First-principles data

At the r²SCANh level, CsLuO2 (No. 122) shows a formation energy of -2.84 eV per atom.
At the r2SCAN meta-GGA level, LaAgO3 (No. 57) shows a formation energy of -1.99 eV per atom.
At the r²SCAN+rVV10 level, K3Mo6Te6F (No. 187) shows a formation energy of -0.81 eV per atom.
According to r²SCAN+rVV10, Ba2Cd3Al (No. 26) has a formation energy of -0.33 eV per atom.
At the r2SCAN meta-GGA level, CaAlSiH (No. 156) shows a formation energy of -0.47 eV per atom.
At the r2SCAN meta-GGA level, Hf5Te4 (No. 87) shows a formation energy of -0.72 eV per atom.
At the r²SCAN+rVV10 level, RbGeH3 (R3m) shows a formation energy of -0.17 eV per atom.
According to DFT (PBE), La2CH2 (P-3m1) has a formation energy of -0.32 eV per atom.
According to r2SCAN meta-GGA, MnSiN2 (No. 122) has a formation energy of -1.05 eV per atom.
According to r2SCAN meta-GGA, GeCl2 (No. 62) has a formation energy of -0.86 eV per atom.
At the r²SCAN+rVV10 level, Sr4FeO5 (No. 63) shows a formation energy of -2.70 eV per atom.
At the r2SCAN meta-GGA level, SrGe2S5 (Cm) shows a formation energy of -0.87 eV per atom.